monoclinic HfO2 [P21/c], Sn on Hf's site next to interstitial O, charge -1, spin 1/2, about C1 symmetry, nucleus: Hf with 8 O at 2.05 to 2.33 Å, 2.18 Å from the atom with the most spin by r2SCAN on HSE06 geometries (remark: this charge is never the stable one; the isotropic part lacks core polarization) => isotropic hyperfine coupling constant of ¹⁷⁷Hf -19.3 MHz, axial part (A∥ − A_iso)/2 of the ¹⁷⁷Hf hyperfine tensor -0.64 MHz